Simulation summary

According to r2SCAN, PtAg4Au in P4/mmm has a D(E_F) with spin-orbit interaction of 0.35 per eV per atom.

According to r2SCAN, tetragonal PtAlTeO6 in P4_2nm has an average imaginary part of the interband relative permittivity (800–2500 nm) of 6.1.

At the r2SCAN level, orthorhombic KNa3In9 in Cmce shows an avg. Bader charge (K) of 0.75 e, an avg. Bader charge (Na) of 0.81 e and an avg. Bader charge (In) of -0.35 e.

At the r2SCAN level, monoclinic Y4Mg5Co2 in P2/m shows a single-crystal elastic constant C44 of 24.5 GPa, a single-crystal elastic constant C55 of 14.8 GPa, a single-crystal elastic constant C66 of 12.6 GPa, a single-crystal elastic constant C15 of -4.8 GPa, a single-crystal elastic constant C25 of 5.5 GPa and a single-crystal elastic constant C35 of 4.7 GPa.